DFT results

orthorhombic Sc4N2Te3 (Pnma, No. 62), +3% [100] uniaxial strain by r²SCANh => theoretical lowest direct bandgap 1.802 eV
Cs2FeBrF6 (I4/mmm), spins alternating (001) planes by N12-SX => maximum spin magnetic moment on a single atom 4.235 Bohr magnetons
tetragonal GdNi2P2 (I4/mmm, No. 139), +1.6% [100] uniaxial strain by EV93 => DOS near EF (about ±0.2 eV) 0.338 states/eV per atom, DOS spin polarization near EF 0.02 %, maximum spin magnetic moment on a single atom 6.742 Bohr magnetons
tetragonal SRO (I4/mcm, No. 140), at 1.5 GPa by HSE06 => theoretical bandgap 0.00 eV; vs experimental value: SrRuO3 (phase not stated) at ambient pressure: band gap = 0 eV (metallic, no gap)